* uncovered (0001) face of ruthenium, surface Ru atom (bonded to 9 Ru, and to N of the adsorbate; 0.1 Å above the adsorbate-free surface's top heavy atom; one of 2 alike) beside intact adsorbed SiMe2(NMe2)2, adsorbed at an areal density of 0.99/nm²: r2SCAN+rVV10 d_min(Ru–Ru) 2.64 angstrom, upper end of the Ru–Ru bond-length range 2.74 angstrom, substrate–adsorbate bond distance d(Ru–N) 2.31 angstrom
* monoclinic Ga2O3, N at the O position complexed with a H interstitial, charge +1, spin 1/2, on the O site with 3 Ga at a mean 1.87 Å, about C1 symmetry, nucleus: Ga with 5 O at 1.95 to 2.11 Å and 1 N at 1.96 Å, 1.96 Å from the atom with the most spin: PBEsol on HSE06 geometries (remark: this charge is never the stable one; the sign means little, as η is near 1) nuclear quadrupole coupling constant (NQCC) of gallium-69 -21.6 MHz
* Al(N(CH3)2)2(MeCp) adsorbed on Al/Sc-terminated Al3Sc(111): rev-vdW-DF2 maximum Al-N bond length within the adsorbate 1.96 angstrom, intra-adsorbate C–N bond length 1.48 angstrom
* Ru_3/O-TiN(111) (full O layer on the next N sites), no reaction with the surface: PBEsol (remark: the same calculation in r2SCAN+rVV10 missed its lab check; its magnetic state differs between methods; an idealized termination) energy of the heaped or upright form less the flat-lying form 0.04 eV
* c-BN, Cu interstitial, charge state -1, free-carrier scattering neglected: HSE06 (partly with r2SCAN force constants) + T-matrix and Boltzmann transport (remark: the same calculation in r2SCAN missed its lab check on dopants that give free carriers; the defect's scattering is probably a little low; from a small supercell, whose images affect the defect strongly) defect density threshold for 10% suppression of κph at room temperature 1.6e+18 cm^-3, defect density threshold for 50% suppression of κph at room temperature 2.8e+19 cm^-3
* aqueous conversion of [WO2(C2H5O2)(OH)(H2O)] (distorted octahedral, singlet, ligand bound by 1 alcohol O and 1 alcohol OH, protonated at coordinated alcohol O) to [WO2(C2H5O2)(OH)] (trigonal bipyramidal, singlet, ligand bound by 1 alcohol O and 1 alcohol OH, protonated at coordinated alcohol O), balanced by liquid water; ligand, in any protonation state: ethylene glycol: ωB97M-V/SMD//B3LYP-D4 with no outer waters (remark: not checked against measurements) standard Gibbs free energy change at 25 °C 9.1 kJ mol⁻¹
* wurtzite GaN alloyed with Mg and Si at 8.33% and 8.33% of the cation sites, respectively, (0001) film, -2% epitaxial strain, one Ga40Mg4Si4N48 SQS supercell: r2SCAN (remark: the same calculation in r2SCAN+rVV10 missed its lab check) high-frequency dielectric constant perpendicular to the c axis 5.07, high-frequency dielectric constant parallel to the c axis 5.38
* Al site occupied by La in a stack of amorphous Al2O3 between two TiN(001) contacts, 4-fold O-coordinated site in a-Al2O3, 8.5 Å from the electrode's outermost plane at interface 1, 8.6×10¹³ cm⁻²: HSE06 (remark: one site in one model; includes another atom's leaving its site) charge state at the electrode Fermi level 0.00 e, number of electrons donated to the metal gate by the defect, Bader partitioning -0.02, La–O bond length, the shortest bond of the La atom 2.27 angstrom, Bader charge of the La atom 2.21 e